[binary-encounter-Bethe (BEB) theory on Hartree-Fock orbitals with an ωB97M-V threshold] gaseous TaF4(OtBu), name: (tert-butoxo)tetrafluorotantalum (remark: not checked against measurements; Hartree-Fock's electronic state may differ from DFT's): electron-impact TICS at 100 eV = 17.5 Å², electron-impact TICS at 200 eV = 15.3 Å², electron-impact TICS at 500 eV = 9.70 Å², electron-impact TICS at 1000 eV = 6.07 Å²
[r2SCAN-D4//ωB97X-D3(BJ)] gas-phase CO⁺ formation via e⁻ + Pt(CO)2(OH2) → Pt(CO)(OH2) + CO⁺ + 2e⁻ (remark: not checked against measurements): thermochemical threshold at 0 K = 15.03 eV
[r2SCAN+rVV10] amorphous HfO2 with 6.7 OH/nm², reaction O-H* + MoO2Br2 → O-MoO2Br* + HBr, 1.19 nm² surface unit cell (remark: one patch of a glass that a learned potential made): Bader charge on the reacting O atom in the transition state = -1.21 e, Bader charge on the reacting H atom in the transition state = 0.57 e, Bader charge on the reacting Mo atom in the transition state = 2.61 e, Bader charge on the reacting Br atom in the transition state = -0.64 e
[LAK ΔSCF on r2SCAN geometries] amorphous InGaZnO4 of low density (5.53 g/cm³), O atom (neighbours Zn at 1.98 Å (which has 4 O), In at 2.11 Å (6 O), In at 2.13 Å (6 O), Zn at 2.19 Å (5 O)), defect-free, quenched sample 1 (remark: not checked against measurements; a learned potential made the glass): O 1s chemical shift in binding energy, referenced to the average of all O sites in the defect-free film = -0.46 eV
[HSE06 hybrid DFT] wurtzite ZnO with 4.17% Na and 4.17% Ga on the cation sublattice, fully relaxed, single Zn44Na2Ga2O48 SQS (remark: the same calculation in r2SCAN+rVV10 missed its lab check): high-frequency dielectric constant perpendicular to the c axis = 3.65, high-frequency dielectric constant parallel to the c axis = 3.71
[DFT (PBEsol)] two-dimensional GeSe monolayer with the SnS-type lattice, +2% uniaxial zigzag strain, no in-plane Poisson relaxation, optimization started from the polar phase (remark: not checked against measurements): σ_armchair (2D, tension positive) = 0.43 N/m, 2D normal stress along the zigzag axis (tension positive, compression negative) = 1.09 N/m
[PBEsol on HSE06 geometries] bixbyite In2O3 [Ia-3, #206], Cu_{In}, charge 0, spin 1, on the In site with 6 O at a mean 2.18 Å, about S6 symmetry, nucleus: Cu with 6 O at 2.05 to 2.06 Å, part of the defect and with the most spin (remark: not checked against measurements): ⁶³Cu quadrupole coupling constant CQ = 3.63 MHz
[r2SCAN meta-GGA] H_i point defect near the interface of a-HfO2 on a-In2O3, 2.1 Å from interface 2 in a-In2O3, bonded to 1 O for q = +1 and to 1 In for q = -1 (remark: one site in one model; one charge is only metastable; includes a wider rearrangement of the stack; not converged with the cell's size; its depth differs with its charge; the same calculation in HSE06 missed its lab check): (+1/-1) charge transition level above the a-In2O3 VBM = 2.91 eV
[r2SCAN-D4//ωB97X-D3(BJ)] gas-phase dissociative electron attachment e⁻ + TiF2(NMe2) → TiF2⁻ + NMe2 (remark: not checked against measurements): thermochemical threshold at 0 K = 2.83 eV
[HSE06-D3(BJ)//r2SCAN+rVV10] ScF3(100) at its fivefold site, reaction Sc* + F* + HBr(g) → ScBr* + HF(g) at a top Sc atom (originally bonded to 5 F), 1.62 nm² cell (remark: not checked against measurements): ΔE of ligand uptake = -0.08 eV
[DFT (PBEsol)] YSn2 [Cmcm], r2SCAN structure, axes c < a < b: ballistic conductance per unit area across the (001) plane = 0.557 ×10¹⁵ S/m², ballistic conductance per unit area across the (100) plane = 0.461 ×10¹⁵ S/m², ballistic conductance per unit area across the (010) plane = 0.381 ×10¹⁵ S/m², ballistic conductance per unit area across the (110) plane = 0.456 ×10¹⁵ S/m², ballistic conductance per unit area across the (101) plane = 0.496 ×10¹⁵ S/m², ballistic conductance per unit area across the (011) plane = 0.556 ×10¹⁵ S/m²
[optB88-vdW//rev-vdW-DF2] surface-bound CCN on IrSi (011) in the b < a < c axis setting, Si-terminated (remark: the same calculation in rev-vdW-DF2 missed its lab check): formation energy E_f with respect to gaseous CH4, NH3 and H2 = 4.49 eV
[transition-state theory on rev-vdW-DF2//r2SCAN+rVV10] amorphous TiO2 with 4.1 OH/nm², reaction EtOH → OEt* + H* (by O-H scission; EtOH = ethanol), 1.46 nm² supercell, gas pressure 10 Pa (remark: this method missed its lab check on sticking probabilities; one patch of a glass that a learned potential made; the product can fall back, so it assumes a further step that takes 1 s; the saddle may be that of another motion; with estimated vibrations): log₁₀ of the net reaction rate per surface site (s⁻¹) at 150 °C, side reactions ignored = -5.7, log₁₀ of the net reaction rate per surface site (s⁻¹) at 250 °C, side reactions ignored = -7.0, log₁₀ of the net reaction rate per surface site (s⁻¹) at 350 °C, side reactions ignored = -7.9, log₁₀ of the net reaction rate per surface site (s⁻¹) at 450 °C, side reactions ignored = -8.6
[harmonic transition-state theory on rev-vdW-DF2] Al(N(CH3)2)Cl2* → AlCl2* + N(CH3)2* on the Al-terminated Al3Ta(110) surface (remark: this method missed its lab check on barriers): base-10 logarithm of the forward reaction rate constant in s⁻¹ at 200 °C = 1.6, base-10 logarithm of the forward reaction rate constant in s⁻¹ at 300 °C = 3.7, base-10 logarithm of the forward reaction rate constant in s⁻¹ at 400 °C = 5.2, log10 of the reverse rate coefficient in s⁻¹ per surface site at 300 °C, for unit coverages of the reacting species = 8.5, log10 of the probability of reaction per surface impingement from the gas at 300 °C = 0.0
[rev-vdW-DF2] IrAl(110), Al/Ir-terminated: CN* → C* + N* (remark: this method missed its lab check): forward barrier Ea,fwd, referenced to the adsorbed reactant = 2.47 eV
[RPBE on rescaled rev-vdW-DF2 geometries] one Zr atom replacing one Si atom 4.6 Å under the Si-terminated (111) face of NiSi2 (remark: the same calculation in rev-vdW-DF2 missed its lab check on pure metals): E_f(Zr_Si) with respect to solid Zr and Si = 0.13 eV
[r2SCAN + T-matrix and Boltzmann transport] AlN, W_{Al}, direction-averaged, q = +3, n_def = 1e20 cm⁻³, carrier-phonon scattering not included (remark: this method missed its lab check on dopants that give free carriers; the defect's scattering is probably a little low): κ_lat at 300 K with the defect modeled as a pure force-constant perturbation = 206 W/m·K
[harmonic transition-state theory on optB88-vdW//rev-vdW-DF2] dissociation of adsorbed CH3NCH into adsorbed CH3NC and H on Mo/N-terminated β-Mo2N(001) (remark: the same calculation in rev-vdW-DF2 missed its lab check on barriers): base-10 logarithm of the forward reaction rate constant in s⁻¹ at 200 °C = 8.2, base-10 logarithm of the forward reaction rate constant in s⁻¹ at 300 °C = 9.1, base-10 logarithm of the forward reaction rate constant in s⁻¹ at 400 °C = 9.8, log10 of the reverse rate coefficient in s⁻¹ per surface site at 300 °C, for unit coverages of the reacting species = 8.4
[DFT (PBEsol)] Q³ α-cristobalite SiO2(101) surface (4.9 SiOH nm⁻²), band of the bend of OH bonded to Si (mixed with the motion of the slab's own bonds; the higher in wavenumber of 2 such; one mode per cell) at the reacting site before the step O-H* + Si(nPr)Cl3 → O-Si(nPr)Cl2* + HCl, 1.6 nm² supercell (remark: such values missed their lab check in r2SCAN+rVV10): harmonic vibrational frequency = 990 1/cm
[one-shot HSE06 on r2SCAN+rVV10 orbitals and geometries] freestanding (101)-oriented tetragonal ZrO2 (P42/nmc) thin film with a thickness of 6 cation layers, indexed using lattice parameters 3.6, 3.6 and 5.2 Å, nothing adsorbed, 2 Y-for-Zr substitution(s) with 1 O vacancy per 45 Å² cell, dopants at the film center (remark: not checked against measurements; the doped film is only metastable): doping reaction energy (reactant: bixbyite Y2O3, by-product: monoclinic ZrO2) = -0.179 eV per Y
[r2SCAN meta-GGA] In-Ga-Zn oxide (amorphous, 5:1:6 metal atomic ratio), O atom (bonded to 2 Ga and 1 Zn; 3.68 Å from the defect) at interstitial H (charge +1; as a hydroxyl; nearest metals Zn at 2.6 Å, Ga at 2.7 Å, Zn at 2.8 Å, Zn at 2.8 Å and In at 2.9 Å) (remark: such values missed their lab check; a learned potential made the glass): ¹⁷O NMR quadrupolar coupling parameter C_Q = 5.08 MHz, asymmetry parameter of the nuclear quadrupole interaction = 0.17
[optB88-vdW//rev-vdW-DF2] ZrSi2 [Cmcm], (021) surface, outer planes as cut: Zr/Zr/Si/Si at depths of 0.0/0.3/0.9/1.3 Å, axes: 3.7 × 14.8 × 3.7 Å (remark: not checked against measurements): surface energy σ (at mid-range chemical potentials) = 2.5 J m⁻²
[HSE06 on r2SCAN+rVV10 geometries] antipolar orthorhombic (Pbca) ZrO2 with Ce on 6.25% of the cation sites, stress-free, one quasi-random Zr30Ce2O64 cell (remark: not checked against measurements): ΔE relative to the polar Pca2_1 phase = -3.3 meV per formula unit
[binary-encounter-Bethe (BEB) theory on Hartree-Fock orbitals with an ωB97M-V threshold] gaseous SiH2(iBu), name: dihydrido(isobutyl)silicon (remark: not checked against measurements): electron-impact TICS at 8 eV = 0.0442 Å², electron-impact TICS at 10 eV = 0.420 Å², electron-impact TICS at 12 eV = 0.784 Å², electron-impact TICS at 15 eV = 2.15 Å², electron-impact TICS at 20 eV = 5.49 Å², electron-impact TICS at 30 eV = 10.4 Å²
[rev-vdW-DF2 with HSE06 band edges] ferroelectric LiNbO3, Cr_{Nb}, chemical potentials referenced to the elemental phases (remark: not checked against measurements): formation energy for EF in the middle of the band gap = 4.05 eV, most stable charge state with the Fermi level at midgap = 1 e
[ωB97M-V/C-PCM//B3LYP-D4 with no outer waters and a literature proton hydration energy] dissociation of [NiF3(H2O)3]⁻ into [NiF3(OH)(H2O)2]²⁻ and H⁺ in water (remark: the same calculation in ωB97M-V/SMD missed its lab check; a species may have a lower form): ionisation constant pKa at 25 °C = 17.3
[PBEsol ΔSCF on HSE06 geometries] non-crystalline HfO2 layer over a non-crystalline SiO2 underlayer, Si atom (bonded to 3 O at 1.60 to 1.65 Å and 1 Si at 2.58 Å; 1.4 Å from the defect's centre; 3.3 Å into the amorphous SiO2 from the interface) at an O vacancy (charge 0; 3.1 Å into the amorphous SiO2 from the interface) in a stack (remark: atoms' shifts narrowly missed their lab check; one small model of the interface; the frozen core made Si's shifts 12% too large in test molecules): ΔBE(Si 2p) vs. the interior mean of defect-free amorphous SiO2 = -0.36 eV, initial-state contribution to the Si 2p core-level shift relative to the mean line position inside defect-free amorphous SiO2 = 0.31 eV, screening contribution to the Si 2p binding-energy shift with respect to the average inside the a-SiO2 without the defect = -0.67 eV
[DFT (PBEsol)] tetragonal (P42/nmc) phase of HfO2 doped with Mg on 6.25% of cation sites, with 3.12% of the O sites vacant for charge compensation, fully relaxed, single Hf30Mg2O62 SQS (remark: not checked against measurements; the tetragonal cell is distorted, and is tetragonal only on average): one third of the trace of the optical dielectric tensor = 4.99
[r2SCAN+rVV10] Si3N4 in the amorphous state, reaction Si-N + HCl → Si-Cl + H-N of one molecule with one Si-N bond, at one 1.65 Å bond picked for a low transition state, with the attacked Si bonded to 4 N, and the leaving N to 3 Si at angles of 118° and 132° to the bond, before the molecule comes (remark: a learned potential made the glass): Bader effective charge of the Si being attacked = 3.07 e, Bader charge on the leaving N atom = -2.32 e
[DFT (PBEsol)] (001) face of silicon (2×1 structure, rest of the surface covered with H), band of the bend of GeH bonded to three Si (2 modes per cell) at the reacting site before the step I* + H* → HI(g) (at facing atoms of two dimer rows (Si-I and Ge-H)), 2.4 nm² supercell: intensity-weighted ⟨ν̃_harm⟩ = 539 1/cm
[BEEF-vdW on rev-vdW-DF2 geometries] clean Co(0001), ordered monolayer of the phosphonic acid C12H27O3P (R-PO(OH)2 → RPO3H* + ½ H2, R = dodecyl), packing density 3.17 molecules/nm², 1 per supercell (remark: not checked against measurements): average reaction energy per adsorbate (uncoated surface and gas as reference, negative = favourable) = -1.91 eV, work function of the unfunctionalized surface = 5.13 eV
[rev-vdW-DF2//r2SCAN+rVV10] bare Si0.75Ge0.25(001)-2×1 surface, epitaxially strained to silicon (−1.0%), reaction SiH3CH3(g) → SiH2CH3* + H* (dissociative adsorption) at the two atoms of one dimer (bare Ge and bare Ge), surface cell area 2.36 nm² (remark: r2SCAN+rVV10 missed its lab check on barriers; one random arrangement of the alloy): activation barrier from the adsorbed state = 0.75 eV, transition state energy with respect to the isolated reactants = 0.27 eV, activation energy of the reverse reaction = 1.62 eV, overall activation energy, largest rise from any state to a later one = 0.75 eV